Calculated properties

| Compound | Method | Remark | Insulator density [g/cm³] | Insulator's optical permittivity |
|---|---|---|---|---|
| amorphous Sn0.8Si0.2O2 on 4H-SiC | r2SCAN meta-GGA | a learned potential made the glass | 5.01 | 3.36 |
| interface between a-Ho0.6Si0.4O1.7 and 4H-SiC | r2SCAN meta-GGA | a learned potential made the glass | 6.10 | 3.10 |